Computed values

1. fluorinated anatase TiO2(101) (5.2 terminal F nm⁻², 5.2 bridging F nm⁻²), etch step *TiF2 + HF(g) → *TiF2-F + H (on 1 O) (HF splitting its H-F bond), computational cell spanning 1.16 nm² in the surface plane: r2SCAN+rVV10 (remark: charges from the smooth valence density) total Bader charge of the atoms that came from the gas (at the transition state) 0.00 e, total Bader charge of the atoms that came from the gas (with the products adsorbed) 0.11 e
2. amorphous 1:1:2 indium-gallium-zinc oxide, O atom (bonded to 2 Ga and 1 Zn; 3.07 Å from the defect) (the higher in shift of 2 such) at an O vacancy holding one H (charge +1; as H on metal; the missing O was bonded to 2 Ga and 1 Zn; nearest metals Ga at 1.7 Å, Zn at 2.1 Å, Ga at 2.4 Å, Zn at 3.5 Å and Zn at 3.6 Å): DFT-r2SCAN (remark: not checked against measurements; a learned potential made the glass; without the cell's charged background, about 0.2 eV higher per unit of positive charge; with the core hole its sign may differ) initial-state O 1s binding-energy shift (relative to its element's mean in the defect-free film) 0.72 eV, initial-state O 1s binding-energy shift (relative to the same atom without the defect) 0.16 eV
3. non-crystalline In-Ga oxide of metal composition In:Ga = 1:2, O atom (bonded to 2 In and 1 Ga; 2.11 Å from the defect) at an O vacancy (charge +2; the missing O was bonded to 1 In and 2 Ga; nearest metals In at 2.1 Å, Ga at 2.2 Å, Ga at 2.4 Å, Ga at 3.0 Å and Ga at 3.7 Å): LAK on r2SCAN geometries (remark: such values missed their lab check; a learned potential made the glass; includes a lasting rearrangement of the glass) quadrupole coupling C_Q of ¹⁷O 5.14 MHz
4. ZnInGaO4 (R3m), Hf incorporated on the Zn sublattice, ordered model, q = +2: HSE06 (partly with r2SCAN force constants) + T-matrix (remark: not checked against measurements; the defect's scattering is probably a little low; a charged defect's resonance can depend on the cell's size; the real, disordered material conducts heat much less well) lowest resonant phonon-scattering frequency (sharp or broad, from the scattering phase shifts) 4.0 THz
5. C (Fd-3m), Ir substitutional, charge 0, spin 1/2, about C3v symmetry, nucleus: C with 4 C at 1.52 to 1.55 Å, 4.01 Å from the atom with the most spin, mean of 3 alike: PBEsol on HSE06 geometries isotropic ¹³C hyperfine coupling a 17.1 MHz, axial ¹³C hyperfine coupling b (A∥ = a + 2b) 1.36 MHz, net spin on the atom (in its Voronoi cell) 0.012 electrons
6. α-cristobalite SiO2(101) with 4.9 single silanols per nm², band of the symmetric C-H stretch of CH3 bonded to C (4 modes per cell) at the reacting site after the step O-SiMe3* + [AlMe2(OiPr)]2 → O-Al2Me3(OiPr)2* + SiMe4 (earlier: SiMe3(NMe2) binds at O-H and loses NMe2 as HNMe2), 1.6 nm² cell: r2SCAN+rVV10 (remark: such values missed their lab check in r2SCAN+rVV10; the product may have lower forms) harmonic wavenumber of the band's lowest mode 3011 cm-1, harmonic wavenumber of the band's highest mode 3021 cm-1, harmonic wavenumber (as seen by a field normal to the surface) 3019 cm-1, harmonic wavenumber (as seen by a field parallel to the surface) 3014 cm-1
7. Co(acac)3 adsorbed on Si-terminated CoSi2(111) precovered with 4.0 Si per nm², 1.49 nm² cell, acac: acetylacetonate: r2SCAN+rVV10//rev-vdW-DF2 (remark: the same calculation in rev-vdW-DF2 missed its lab check on clean surfaces) adsorption energy (negative if bound) -1.53 eV, change in adsorption energy from the clean surface (positive if weaker) -0.26 eV
8. hydroxyl-terminated m-HfO2(-111) with 2.3 terminal and 2.3 bridging OH groups per nm², etch step HCl(g) → Cl (on 1 Hf) + H (on 1 O), with the surface's H-O formed, and O-H parted (HCl splitting its H-Cl bond, starting over Hf and O), simulation cell with a 1.31 nm² cross-section parallel to the surface: ωB97M-V//r2SCAN+rVV10 (remark: not checked against measurements) adsorption energy before reaction (negative if bound) -0.59 eV, reaction energy (from the separated reactants to the product) -1.65 eV
9. single Ta atom adsorbed on V(110): DFT-PBEsol (remark: the same calculation in r2SCAN+rVV10 missed its lab check on metal adatoms) adsorption energy from the free atom (negative if bound) -7.342 eV
10. F segregant at the Σ11 (113)[1-10] STGB in fcc Al, A = 0.93 nm² per solute: DFT-r2SCAN (remark: only its sign was checked against measurements) Rice-Wang change in the work of separation per solute atom (negative if embrittling) (solute at its most stable site on either fracture surface) -1.43 eV, change in the work of separation per area (solute at its most stable site on either fracture surface) -0.25 J/m²
11. OsAl (Pm-3m), freestanding nanowire (growth direction [111], diameter 0.96 nm), periodic Al14Os14 cell of 28 atoms, current parallel to the wire, at 300 K: RPBE on rescaled r2SCAN geometries (remark: not checked against measurements; functionals differ widely on its moments) ballistic conductance 6.98 G₀, ballistic conductance per cross-sectional area 0.728 ×10¹⁵ S/m², ratio to the bulk's ballistic conductance per area 0.537, ratio to the bulk's conductivity (at the same constant relaxation time) 0.173, share of the ballistic conductance in the majority spin channel 45 %
12. non-crystalline Ga-Zn oxide of metal composition Ga:Zn = 2:1, O atom (neighbours Ga at 1.85 Å (which has 4 O), Ga at 1.88 Å (5 O), Ga at 1.93 Å (4 O); 2.61 Å from the defect) at an O vacancy (charge 0; the missing O was bonded to 2 Ga and 1 Zn; nearest metals Ga at 1.4 Å, Zn at 1.7 Å, Ga at 1.8 Å, Zn at 3.3 Å and Ga at 3.5 Å), 1 eV broadening, energies calibrated against the measured ZnO peak: r2SCAN with half a core hole (remark: not checked against measurements; a learned potential made the glass) peak cross-section of the O K-edge absorption (1st of 4 peaks) 0.92 Mb, peak cross-section of the O K-edge absorption (2nd of 4 peaks) 0.91 Mb, peak cross-section of the O K-edge absorption (3rd of 4 peaks) 0.83 Mb, peak cross-section of the O K-edge absorption (4th of 4 peaks) 0.95 Mb